Relaxed structures from a DFT study of Ga on Al's site next to S on N's site in AlN (P63mc)

They can include metastable forms and reference structures, such as a clean host or a free molecule. Learned potentials proposed many of the starting structures, and made any amorphous part.

A periodic cell (Al149GaN149S, charge +1), relaxed in HSE06:
300
Lattice="15.5237 0 0 -7.7618 13.4439 0 0 0 14.9044" pbc="T T T"
Al 0 1.793 -0.001
Al 3.102 1.792 0.001
Al 6.207 1.783 0.006
Al 9.315 1.782 0.006
Al 12.421 1.791 0.001
Al -1.55 4.48 0
Al 1.549 4.481 0.001
Al 4.646 4.476 0.011
Al 7.76 4.479 0.016
Al 10.877 4.474 0.015
Al -3.094 7.175 0.009
Al 0 7.172 0.001
Al 3.094 7.175 0.006
Al 6.206 7.171 0.015
Al 9.314 7.171 0.013
Al -4.649 9.867 0.009
Al -1.551 9.861 0
Al 1.549 9.861 0
Al 4.648 9.866 0.006
Al 7.76 9.873 0.015
Al -3.104 12.548 0.001
Al -0.001 12.545 0
Al 3.103 12.548 0.001
Al -6.21 12.551 0
Al 6.208 12.551 0.001
N 0 1.793 1.896
N 3.104 1.793 1.897
N 6.209 1.786 1.898
N 9.314 1.785 1.897
N 12.419 1.792 1.897
N -1.551 4.481 1.896
N 1.551 4.482 1.897
N 4.65 4.478 1.899
N 7.761 4.483 1.917
N 10.873 4.476 1.901
N -3.097 7.174 1.9
N 0 7.172 1.896
N 3.098 7.174 1.897
N 6.21 7.17 1.917
N 9.312 7.17 1.916
N -4.65 9.864 1.9
N -1.551 9.861 1.895
N 1.55 9.86 1.896
N 4.649 9.864 1.897
N 7.76 9.868 1.901
N -6.21 12.55 1.897
N -3.104 12.548 1.896
N 0 12.546 1.896
N 3.103 12.548 1.896
N 6.208 12.55 1.897
Al 1.551 0.898 2.483
Al 4.654 0.894 2.483
Al 7.761 0.891 2.484
Al 10.869 0.894 2.483
Al 13.972 0.898 2.483
Al 0 3.584 2.483
Al 3.098 3.582 2.487
Al 6.198 3.576 2.473
Al 9.324 3.575 2.472
Al 12.426 3.581 2.486
Al -1.548 6.273 2.483
Al 1.548 6.273 2.483
Al 4.643 6.27 2.472
Al 7.761 6.274 2.499
Al 10.88 6.27 2.471
Al -3.1 8.966 2.484
Al 0 8.964 2.482
Al 3.099 8.966 2.484
Al 6.205 8.977 2.472
Al 9.317 8.977 2.471
Al -4.656 11.657 2.483
Al -1.552 11.652 2.482
Al 1.551 11.652 2.483
Al 4.655 11.656 2.483
Al 7.761 11.661 2.486
N 1.551 0.898 4.38
N 4.653 0.895 4.38
N 7.761 0.895 4.381
N 10.87 0.894 4.38
N 13.972 0.898 4.38
N 0 3.585 4.38
N 3.101 3.584 4.383
N 6.193 3.572 4.364
N 9.329 3.571 4.363
N 12.424 3.583 4.382
N -1.547 6.272 4.379
N 1.548 6.272 4.38
N 4.637 6.268 4.364
N 7.762 6.275 4.432
N 10.886 6.268 4.364
N -3.102 8.965 4.379
N 0 8.964 4.379
N 3.102 8.964 4.381
N 6.204 8.984 4.363
N 9.318 8.984 4.364
N -4.657 11.659 4.379
N -1.552 11.652 4.379
N 1.552 11.652 4.38
N 4.656 11.657 4.38
N 7.761 11.658 4.382
Al 7.762 4.428 4.905
Al 6.162 7.198 4.905
Al 9.361 7.198 4.905
Al 0 1.793 4.966
Al 3.102 1.792 4.966
Al 6.205 1.782 4.962
Al 9.319 1.782 4.962
Al 12.421 1.791 4.966
Al -1.549 4.48 4.966
Al 1.55 4.481 4.966
Al 4.651 4.479 4.961
Al 10.872 4.477 4.957
Al -3.091 7.173 4.958
Al 0 7.172 4.964
Al 3.093 7.172 4.962
Al -4.649 9.871 4.958
Al -1.55 9.861 4.966
Al 1.55 9.861 4.966
Al 4.649 9.869 4.962
Al 7.76 9.868 4.957
Al -3.104 12.548 4.964
Al 0 12.546 4.966
Al 3.103 12.548 4.964
Al -6.209 12.552 4.966
Al 6.208 12.552 4.966
N 7.763 4.437 6.796
N 6.171 7.194 6.796
N 9.354 7.194 6.798
N 0 1.793 6.863
N 3.104 1.794 6.865
N 6.208 1.786 6.861
N 9.316 1.785 6.861
N 12.419 1.793 6.864
N -1.552 4.481 6.864
N 1.553 4.482 6.865
N 4.662 4.485 6.867
N 10.863 4.48 6.86
N -3.094 7.174 6.855
N 0.001 7.173 6.86
N 3.097 7.173 6.861
N -4.649 9.868 6.855
N -1.55 9.861 6.864
N 1.55 9.861 6.864
N 4.65 9.865 6.861
N 7.758 9.857 6.86
N -6.21 12.549 6.864
N -3.102 12.548 6.86
N 0 12.546 6.864
N 3.102 12.547 6.861
N 6.209 12.549 6.864
Al 7.762 6.275 7.023
Al 1.551 0.899 7.449
Al 4.653 0.893 7.444
Al 7.762 0.891 7.446
Al 10.871 0.892 7.444
Al 13.973 0.898 7.449
Al 0 3.584 7.449
Al 3.103 3.585 7.45
Al 6.208 3.574 7.437
Al 9.317 3.574 7.436
Al 12.421 3.583 7.448
Al -1.545 6.274 7.444
Al 1.546 6.273 7.444
Al 4.646 6.28 7.437
Al 10.883 6.275 7.424
Al -3.101 8.966 7.444
Al 0 8.963 7.448
Al 3.099 8.966 7.446
Al 6.2 8.972 7.436
Al 9.323 8.978 7.424
Al -4.654 11.659 7.444
Al -1.553 11.652 7.448
Al 1.552 11.652 7.448
Al 4.654 11.659 7.444
Al 7.761 11.656 7.448
N 1.549 0.9 9.347
N 4.643 0.885 9.343
N 10.88 0.884 9.343
N 13.974 0.899 9.347
N 6.186 3.536 9.347
N 9.337 3.536 9.347
N 0.001 3.582 9.347
N 3.104 3.586 9.35
N 12.423 3.58 9.348
N -1.53 6.268 9.342
N 1.535 6.269 9.343
N 4.602 6.279 9.347
S 7.743 6.264 9.281
N 10.956 6.251 9.326
N -3.103 8.965 9.35
N -0.001 8.963 9.348
N 6.178 9.008 9.347
N 9.338 9.053 9.326
N -4.651 11.675 9.342
N -1.554 11.652 9.348
N 1.552 11.652 9.347
N 4.652 11.671 9.343
N 7.759 11.659 9.348
N 7.761 0.89 9.351
N 3.099 8.966 9.351
Al 6.185 1.746 9.936
Al 9.337 1.745 9.936
Al 0 1.793 9.934
Al 3.099 1.791 9.933
Al 12.425 1.788 9.933
Al -1.547 4.478 9.932
Al 1.548 4.478 9.933
Al 4.649 4.478 9.943
Al 10.879 4.466 9.943
Al -3.047 7.172 9.936
Al 0.002 7.172 9.935
Al 3.051 7.174 9.936
Al -4.628 9.909 9.936
Al -1.547 9.863 9.934
Al 1.544 9.864 9.935
Al 4.627 9.904 9.936
Al 7.755 9.879 9.943
Al -3.103 12.549 9.935
Al -0.001 12.54 9.935
Al 3.102 12.547 9.935
Al -6.211 12.556 9.932
Al 6.208 12.557 9.933
Al 7.761 4.195 10.042
Al 5.96 7.314 10.042
Ga 9.556 7.311 10.044
N -0.001 1.793 11.832
N 3.105 1.792 11.831
N 6.207 1.788 11.835
N 9.316 1.789 11.835
N 12.418 1.792 11.831
N -1.553 4.482 11.831
N 1.551 4.483 11.831
N 4.659 4.484 11.842
N 10.863 4.483 11.842
N -3.103 7.169 11.835
N -0.001 7.172 11.832
N 3.099 7.171 11.835
N -4.658 9.862 11.835
N -1.553 9.859 11.832
N 1.55 9.86 11.832
N 4.654 9.863 11.835
N 7.761 9.856 11.842
N -6.21 12.548 11.831
N -3.104 12.547 11.832
N -0.001 12.546 11.832
N 3.102 12.547 11.832
N 6.207 12.548 11.831
N 7.76 4.451 11.881
N 6.181 7.186 11.881
N 9.335 7.183 11.936
Al 1.551 0.898 12.419
Al 4.651 0.892 12.424
Al 7.761 0.89 12.423
Al 10.871 0.892 12.424
Al 13.972 0.898 12.419
Al -0.001 3.584 12.419
Al 3.098 3.582 12.42
Al 12.425 3.581 12.421
Al -1.546 6.272 12.424
Al 1.545 6.272 12.424
Al 7.752 6.269 12.437
Al -3.102 8.965 12.423
Al -0.001 8.964 12.421
Al 3.098 8.966 12.423
Al -4.657 11.659 12.424
Al -1.553 11.651 12.421
Al 1.551 11.651 12.421
Al 4.655 11.659 12.424
Al 7.761 11.66 12.421
Al 6.188 3.568 12.457
Al 9.333 3.569 12.458
Al 4.631 6.266 12.457
Al 10.894 6.262 12.468
Al 6.204 8.988 12.458
Al 9.317 8.994 12.468
N 1.552 0.897 14.315
N 4.655 0.896 14.318
N 7.761 0.895 14.318
N 10.867 0.896 14.318
N 13.971 0.897 14.316
N 0 3.585 14.315
N 3.102 3.584 14.316
N 6.205 3.582 14.34
N 9.317 3.582 14.342
N 12.421 3.584 14.316
N -1.551 6.273 14.318
N 1.55 6.273 14.318
N 4.651 6.273 14.34
N 7.757 6.272 14.329
N 10.874 6.27 14.35
N -3.105 8.963 14.318
N -0.001 8.963 14.316
N 3.103 8.964 14.317
N 6.208 8.968 14.342
N 9.314 8.972 14.35
N -4.658 11.654 14.318
N -1.553 11.652 14.316
N 1.552 11.652 14.317
N 4.656 11.654 14.318
N 7.761 11.655 14.316

A periodic cell (Al149GaN149S, net moment 1 μB), relaxed in HSE06:
300
Lattice="15.5237 0 0 -7.7618 13.4439 0 0 0 14.9044" pbc="T T T"
Al 0 1.793 0
Al 3.102 1.792 0.002
Al 6.207 1.783 0.008
Al 9.314 1.783 0.004
Al 12.421 1.791 -0.001
Al -1.548 4.478 0
Al 1.55 4.48 0.002
Al 4.647 4.476 0.012
Al 7.757 4.474 0.015
Al 10.877 4.472 0.014
Al -3.09 7.172 0.003
Al 0.003 7.171 0.002
Al 3.095 7.173 0.008
Al 6.2 7.17 0.015
Al -4.648 9.872 0.003
Al 1.55 9.86 -0.001
Al 4.649 9.865 0.004
Al 7.758 9.873 0.014
Al -0.001 12.546 -0.001
Al 3.103 12.547 0.002
Al -6.211 12.554 0
Al -3.103 12.551 0.002
Al 6.208 12.551 -0.001
N 0 1.793 1.898
N 3.104 1.793 1.9
N 6.208 1.786 1.9
N 9.314 1.783 1.896
N 12.42 1.789 1.895
N -1.549 4.478 1.896
N 1.551 4.481 1.9
N 4.65 4.478 1.902
N 7.759 4.477 1.913
N 10.873 4.471 1.901
N -3.094 7.174 1.895
N 0.004 7.172 1.897
N 3.098 7.173 1.9
N 6.204 7.171 1.913
N 9.311 7.169 1.9
N -4.649 9.867 1.895
N -1.547 9.863 1.894
N 1.552 9.861 1.895
N 4.648 9.864 1.896
N 7.755 9.87 1.901
N 0.001 12.547 1.895
N 3.103 12.547 1.897
N -6.211 12.553 1.896
N -3.102 12.551 1.897
N 6.207 12.551 1.895
Al 1.551 0.897 2.487
Al 4.654 0.894 2.487
Al 7.761 0.892 2.485
Al 10.869 0.894 2.483
Al 13.972 0.897 2.484
Al 0 3.584 2.487
Al 3.099 3.582 2.489
Al 6.2 3.577 2.478
Al 9.32 3.574 2.471
Al 12.427 3.58 2.483
Al -1.546 6.272 2.479
Al 1.549 6.273 2.487
Al 4.644 6.27 2.478
Al 7.761 6.274 2.483
Al 10.877 6.271 2.458
Al -3.099 8.967 2.474
Al 0.001 8.963 2.481
Al 3.1 8.965 2.485
Al 6.202 8.974 2.471
Al 9.317 8.974 2.458
Al -4.656 11.658 2.479
Al -1.552 11.653 2.481
Al 1.551 11.651 2.482
Al 4.656 11.656 2.483
Al 7.761 11.662 2.483
N 10.884 6.266 4.349
N 9.316 8.983 4.349
N 1.552 0.898 4.384
N 4.654 0.895 4.383
N 7.761 0.895 4.381
N 10.87 0.894 4.379
N 13.973 0.898 4.38
N 0.001 3.584 4.384
N 3.102 3.584 4.386
N 6.195 3.574 4.37
N 9.321 3.57 4.359
N 12.428 3.58 4.375
N -1.544 6.27 4.372
N 1.549 6.272 4.383
N 4.64 6.268 4.37
N 7.76 6.274 4.404
N -3.099 8.967 4.366
N 0.003 8.962 4.375
N 3.102 8.963 4.381
N 6.199 8.977 4.359
N -4.657 11.661 4.372
N -1.552 11.656 4.375
N 1.552 11.652 4.379
N 4.656 11.656 4.379
N 7.761 11.663 4.375
Al 7.763 4.443 4.913
Al 10.871 4.473 4.942
Al -3.093 7.173 4.946
Al 6.176 7.191 4.913
Al 9.353 7.193 4.897
Al -4.649 9.869 4.946
Al 7.757 9.868 4.942
Al 0 1.793 4.97
Al 3.102 1.791 4.971
Al 6.206 1.784 4.967
Al 9.317 1.784 4.963
Al 12.422 1.792 4.967
Al -1.551 4.483 4.97
Al 1.55 4.481 4.971
Al 4.652 4.479 4.966
Al -0.002 7.171 4.967
Al 3.095 7.172 4.967
Al -1.548 9.862 4.956
Al 1.55 9.86 4.967
Al 4.651 9.867 4.963
Al -6.208 12.549 4.97
Al -3.106 12.546 4.967
Al -0.001 12.546 4.967
Al 3.104 12.548 4.965
Al 6.21 12.551 4.967
N 7.764 4.449 6.807
N 10.862 4.463 6.83
N -3.092 7.177 6.833
N 6.182 7.189 6.807
N 9.355 7.194 6.779
N -4.645 9.867 6.833
N -1.539 9.867 6.846
N 7.743 9.865 6.83
N 0.001 1.793 6.867
N 3.105 1.794 6.868
N 6.208 1.788 6.865
N 9.314 1.783 6.86
N 12.42 1.79 6.863
N -1.554 4.485 6.868
N 1.553 4.481 6.868
N 4.662 4.484 6.87
N -0.001 7.172 6.863
N 3.1 7.172 6.865
N 1.552 9.861 6.863
N 4.648 9.864 6.86
N -6.208 12.545 6.868
N -3.104 12.546 6.863
N 0.001 12.548 6.863
N 3.102 12.547 6.86
N 6.208 12.55 6.863
Al 7.777 6.283 7.101
Al 4.653 0.89 7.45
Al 7.762 0.891 7.449
Al 10.871 0.893 7.446
Al 6.212 3.579 7.442
Al 9.32 3.575 7.436
Al 12.417 3.585 7.45
Al 1.544 6.275 7.45
Al 4.653 6.28 7.442
Al 10.886 6.262 7.404
Al -3.093 8.97 7.427
Al -0.001 8.964 7.448
Al 3.1 8.966 7.449
Al 6.203 8.974 7.436
Al 9.313 8.986 7.404
Al -1.552 11.65 7.448
Al 1.552 11.652 7.449
Al 4.656 11.657 7.446
Al 7.76 11.651 7.45
Al 1.552 0.894 7.454
Al 13.972 0.897 7.451
Al -0.003 3.587 7.454
Al 3.104 3.585 7.454
Al -1.559 6.282 7.461
Al -4.654 11.643 7.461
N 4.646 0.886 9.347
N 10.878 0.882 9.345
N 13.974 0.899 9.348
N 6.193 3.547 9.35
N 9.333 3.525 9.344
N 12.431 3.56 9.349
N 10.987 6.168 9.258
N 1.537 6.271 9.347
N 4.615 6.28 9.35
S 7.857 6.329 9.346
N -3.054 8.992 9.308
N 0.012 8.966 9.347
N 6.167 9.01 9.344
N 9.282 9.121 9.258
N -1.545 11.661 9.347
N 1.554 11.653 9.349
N 4.65 11.67 9.345
N 7.746 11.675 9.349
N 1.552 0.896 9.35
N 7.762 0.89 9.352
N -0.001 3.586 9.35
N 3.106 3.586 9.353
N -1.547 6.285 9.357
N 3.099 8.966 9.352
N -4.645 11.652 9.357
Al 9.334 1.747 9.938
Al 0 1.793 9.934
Al 3.101 1.789 9.935
Al 6.19 1.752 9.937
Al 12.427 1.784 9.936
Al -1.557 4.49 9.932
Al 1.547 4.48 9.935
Al 4.653 4.48 9.944
Al 10.882 4.454 9.932
Al -0.009 7.174 9.937
Al 3.06 7.174 9.937
Al -1.537 9.868 9.927
Al 1.548 9.863 9.937
Al 4.627 9.9 9.938
Al 7.745 9.886 9.932
Al -6.204 12.54 9.932
Al -3.106 12.539 9.937
Al 0.001 12.542 9.937
Al 3.102 12.547 9.937
Al 6.206 12.56 9.936
Al 7.77 4.235 10.031
Al -3.115 7.203 9.952
Al 6 7.301 10.031
Al -4.634 9.835 9.952
Ga 9.787 7.444 10.126
N -0.001 1.793 11.833
N 3.105 1.793 11.834
N 6.207 1.787 11.836
N 9.316 1.787 11.838
N 12.418 1.789 11.835
N -1.549 4.478 11.834
N 1.553 4.482 11.834
N 4.658 4.482 11.843
N 10.864 4.482 11.839
N 0.007 7.172 11.836
N 3.098 7.171 11.836
N -1.552 9.86 11.83
N 1.551 9.861 11.835
N 4.653 9.864 11.838
N 7.761 9.857 11.839
N 0.001 12.547 11.835
N 3.102 12.547 11.834
N 6.206 12.549 11.835
N -6.211 12.553 11.834
N -3.1 12.554 11.836
N 7.755 4.444 11.882
N -3.08 7.158 11.871
N 6.173 7.184 11.882
N -4.655 9.887 11.871
N 9.308 7.167 12.017
Al 1.55 0.898 12.418
Al 4.653 0.893 12.424
Al 7.761 0.891 12.423
Al 10.871 0.892 12.424
Al 13.973 0.898 12.42
Al -0.001 3.583 12.418
Al 3.098 3.582 12.422
Al 12.424 3.584 12.418
Al -1.537 6.268 12.429
Al 1.547 6.273 12.424
Al 7.742 6.263 12.444
Al -3.108 8.961 12.423
Al -0.003 8.963 12.419
Al 3.099 8.965 12.423
Al -1.554 11.649 12.419
Al -4.655 11.669 12.429
Al 1.551 11.651 12.422
Al 4.655 11.658 12.424
Al 7.763 11.657 12.418
Al 6.19 3.566 12.454
Al 9.332 3.574 12.452
Al 4.63 6.267 12.454
Al 10.89 6.268 12.474
Al 6.208 8.984 12.452
Al 9.32 8.987 12.474
N 1.551 0.9 14.316
N 4.655 0.899 14.32
N 7.76 0.895 14.319
N 10.867 0.894 14.319
N 13.972 0.897 14.317
N 0.002 3.583 14.316
N 3.101 3.584 14.319
N 6.2 3.578 14.34
N 9.317 3.581 14.34
N 12.423 3.581 14.317
N -1.54 6.268 14.327
N 1.553 6.272 14.32
N 4.646 6.271 14.34
N 7.74 6.262 14.344
N -3.102 8.965 14.324
N 0.001 8.963 14.317
N 3.103 8.963 14.319
N 6.206 8.968 14.34
N -4.657 11.666 14.327
N -1.552 11.653 14.317
N 1.552 11.652 14.318
N 4.655 11.654 14.319
N 7.76 11.658 14.317
N 10.881 6.263 14.361
N 9.311 8.981 14.361
Al 9.31 7.168 14.893
Al -1.55 9.861 14.902

A periodic cell (Al149GaN149S, charge -1), relaxed in HSE06:
300
Lattice="15.5237 0 0 -7.7618 13.4439 0 0 0 14.9044" pbc="T T T"
Al 0.001 1.793 0.002
Al 3.102 1.791 0.004
Al 6.206 1.782 0.011
Al 9.315 1.784 0.003
Al -1.546 4.475 0.001
Al 1.549 4.48 0.004
Al 4.647 4.475 0.015
Al 7.751 4.467 0.021
Al 10.878 4.471 0.011
Al 0.007 7.17 0.004
Al 3.094 7.172 0.011
Al 6.192 7.168 0.021
Al 1.551 9.86 0
Al 4.65 9.864 0.004
Al 7.758 9.874 0.011
Al 0 12.546 0
Al 3.104 12.547 0.003
Al -6.212 12.556 0.001
Al -3.101 12.554 0.004
N 0 1.793 1.901
N 3.103 1.792 1.903
N 6.208 1.785 1.904
N 9.313 1.78 1.895
N 12.42 1.787 1.894
N -1.548 4.475 1.896
N 1.551 4.48 1.903
N 4.649 4.477 1.906
N 7.756 4.469 1.916
N 10.872 4.465 1.9
N -3.09 7.173 1.889
N 0.008 7.172 1.898
N 3.097 7.172 1.904
N 6.196 7.171 1.916
N 9.309 7.167 1.878
N -4.648 9.87 1.889
N -1.542 9.865 1.893
N 1.554 9.861 1.896
N 4.646 9.865 1.895
N 7.75 9.872 1.9
N 0.002 12.548 1.896
N 3.103 12.547 1.899
N -6.213 12.555 1.896
N -3.1 12.554 1.898
N 6.205 12.551 1.894
Al 10.874 6.273 2.441
Al 9.317 8.969 2.441
Al 1.55 0.896 2.491
Al 4.654 0.893 2.492
Al 7.761 0.891 2.487
Al 10.869 0.894 2.484
Al 13.972 0.897 2.486
Al -0.001 3.583 2.491
Al 3.098 3.581 2.494
Al 6.199 3.576 2.484
Al 9.318 3.572 2.469
Al 12.428 3.579 2.48
Al -1.546 6.271 2.474
Al 1.548 6.273 2.492
Al 4.644 6.27 2.484
Al 7.762 6.274 2.467
Al -3.098 8.966 2.463
Al 0.003 8.962 2.481
Al 3.1 8.965 2.487
Al 6.2 8.973 2.47
Al -4.657 11.658 2.474
Al -1.551 11.654 2.481
Al 1.552 11.651 2.484
Al 4.656 11.655 2.484
Al 7.761 11.662 2.481
N 10.883 6.265 4.333
N 9.314 8.981 4.333
N 1.551 0.897 4.388
N 4.653 0.895 4.388
N 7.76 0.894 4.382
N 10.869 0.894 4.379
N 13.972 0.897 4.381
N 0 3.584 4.388
N 3.101 3.583 4.39
N 6.195 3.574 4.376
N 9.315 3.567 4.354
N 12.431 3.577 4.369
N -1.542 6.268 4.365
N 1.55 6.271 4.388
N 4.64 6.267 4.376
N 7.759 6.272 4.386
N -3.096 8.968 4.351
N 0.006 8.96 4.373
N 3.102 8.962 4.382
N 6.194 8.973 4.354
N -4.657 11.663 4.365
N -1.552 11.658 4.373
N 1.552 11.651 4.38
N 4.656 11.655 4.379
N 7.761 11.666 4.369
Al 7.764 4.451 4.916
Al 10.87 4.47 4.926
Al -3.094 7.174 4.934
Al 6.184 7.187 4.916
Al 9.35 7.191 4.889
Al -4.649 9.866 4.935
Al -1.547 9.862 4.949
Al 7.754 9.867 4.926
Al -0.001 1.792 4.975
Al 3.102 1.79 4.977
Al 6.206 1.784 4.972
Al 9.317 1.785 4.965
Al 12.421 1.793 4.97
Al -1.554 4.486 4.973
Al 1.548 4.48 4.977
Al 4.652 4.479 4.972
Al -0.006 7.17 4.972
Al 3.096 7.171 4.972
Al 1.549 9.859 4.969
Al 4.652 9.865 4.965
Al -6.206 12.545 4.973
Al -3.108 12.543 4.972
Al -0.002 12.545 4.969
Al 3.104 12.547 4.967
Al 6.211 12.55 4.97
N 10.859 4.446 6.8
N 7.764 4.456 6.812
N -3.09 7.182 6.811
N 6.188 7.185 6.812
N 9.356 7.194 6.763
N -4.64 9.866 6.811
N -1.529 9.872 6.831
N 7.728 9.87 6.801
N 0.001 1.793 6.871
N 3.104 1.793 6.872
N 6.208 1.788 6.869
N 9.313 1.781 6.86
N 12.42 1.789 6.863
N -1.557 4.488 6.871
N 1.552 4.481 6.872
N 4.66 4.483 6.874
N -0.005 7.171 6.867
N 3.1 7.171 6.869
N 1.554 9.86 6.864
N 4.646 9.864 6.86
N -6.206 12.54 6.871
N -3.106 12.543 6.867
N 0.002 12.549 6.864
N 3.103 12.547 6.862
N 6.207 12.551 6.863
Al 7.789 6.29 7.139
Al 10.871 0.894 7.448
Al 6.214 3.582 7.446
Al 9.324 3.577 7.434
Al 4.657 6.28 7.446
Al 10.891 6.25 7.389
Al -3.087 8.973 7.416
Al 6.207 8.975 7.435
Al 9.306 8.995 7.389
Al 4.657 11.656 7.448
Al 1.551 0.888 7.46
Al 4.653 0.886 7.455
Al 7.763 0.891 7.453
Al 13.971 0.896 7.455
Al -0.008 3.589 7.46
Al 3.103 3.584 7.46
Al 12.411 3.59 7.455
Al -1.574 6.289 7.478
Al 1.541 6.275 7.455
Al -0.003 8.965 7.451
Al 3.101 8.966 7.453
Al -4.655 11.625 7.478
Al -1.552 11.648 7.451
Al 7.762 11.642 7.455
Al 1.552 11.651 7.451
N 11.024 6.096 9.198
N 9.239 9.187 9.199
N 10.877 0.879 9.348
N 9.33 3.517 9.342
N -3.011 9.017 9.275
N 0.024 8.968 9.349
N 6.159 9.01 9.343
N -1.536 11.669 9.349
N 4.648 11.67 9.348
N 1.554 0.894 9.355
N 4.649 0.886 9.351
N 7.763 0.89 9.355
N 13.974 0.898 9.351
N 12.441 3.54 9.352
N -0.002 3.588 9.355
N 3.107 3.586 9.358
N 6.197 3.553 9.352
N -1.557 6.296 9.37
N 1.539 6.272 9.351
N 4.623 6.28 9.352
S 7.914 6.362 9.381
N 3.1 8.966 9.355
N -4.64 11.637 9.37
N 1.555 11.653 9.351
N 7.733 11.693 9.352
Al 9.333 1.749 9.941
Al 0 1.793 9.934
Al 3.101 1.787 9.937
Al 6.192 1.756 9.938
Al 12.429 1.778 9.94
Al 10.888 4.445 9.922
Al -1.566 4.502 9.933
Al 1.545 4.481 9.937
Al 4.656 4.481 9.946
Al -0.018 7.176 9.939
Al 3.064 7.174 9.938
Al -1.528 9.873 9.923
Al 1.552 9.863 9.94
Al 4.629 9.897 9.941
Al 7.741 9.896 9.922
Al -6.198 12.526 9.933
Al -3.109 12.53 9.939
Al 0.003 12.545 9.94
Al 3.102 12.546 9.939
Al 6.202 12.564 9.94
Al 7.777 4.257 10.028
Al -3.184 7.235 9.969
Al 6.023 7.295 10.028
Al -4.64 9.759 9.969
Ga 9.911 7.515 10.179
N -0.001 1.792 11.834
N 3.105 1.794 11.837
N 6.207 1.787 11.837
N 9.317 1.787 11.842
N 12.418 1.786 11.841
N -1.545 4.474 11.838
N 1.554 4.481 11.837
N 4.656 4.481 11.846
N 10.866 4.48 11.837
N 0.017 7.173 11.841
N 3.099 7.171 11.837
N -1.546 9.863 11.831
N 1.555 9.862 11.839
N 4.653 9.864 11.842
N 7.76 9.859 11.837
N 0.004 12.548 11.839
N 3.103 12.547 11.837
N -6.212 12.557 11.838
N -3.095 12.561 11.84
N 6.204 12.551 11.841
N 7.749 4.438 11.885
N -3.054 7.153 11.909
N 6.165 7.181 11.885
N -4.647 9.912 11.909
N 9.275 7.148 12.114
Al 1.549 0.898 12.418
Al 4.655 0.895 12.425
Al 7.762 0.893 12.424
Al 10.871 0.893 12.426
Al 13.973 0.898 12.423
Al -0.001 3.581 12.418
Al 3.098 3.581 12.424
Al 9.332 3.58 12.449
Al 12.423 3.587 12.416
Al -1.526 6.265 12.436
Al 1.55 6.273 12.425
Al -3.111 8.959 12.424
Al -0.003 8.962 12.419
Al 3.102 8.964 12.424
Al 6.214 8.981 12.449
Al -1.554 11.649 12.419
Al -4.652 11.679 12.436
Al 1.552 11.651 12.423
Al 4.656 11.657 12.426
Al 7.765 11.654 12.416
Al 6.19 3.564 12.454
Al 4.629 6.267 12.454
Al 7.727 6.254 12.466
Al 10.887 6.279 12.468
Al 9.328 8.978 12.469
N 1.551 0.903 14.318
N 4.656 0.901 14.322
N 7.76 0.895 14.321
N 10.867 0.893 14.321
N 13.973 0.898 14.32
N 0.005 3.581 14.318
N 3.101 3.583 14.323
N 6.196 3.572 14.342
N 9.315 3.579 14.34
N 12.425 3.578 14.317
N -1.528 6.262 14.337
N 1.556 6.27 14.322
N 4.639 6.268 14.342
N -3.096 8.968 14.332
N 0.004 8.963 14.319
N 3.103 8.961 14.321
N 6.205 8.966 14.34
N -4.655 11.679 14.337
N -1.55 11.655 14.319
N 1.553 11.652 14.321
N 4.654 11.654 14.321
N 7.758 11.661 14.317
N 7.715 6.247 14.369
N 10.891 6.255 14.367
N 9.31 8.993 14.367
Al 12.422 1.79 14.903
Al -3.085 7.17 14.897
Al 9.305 7.165 14.852
Al -4.648 9.876 14.897
Al -1.549 9.861 14.902
Al 6.209 12.551 14.903
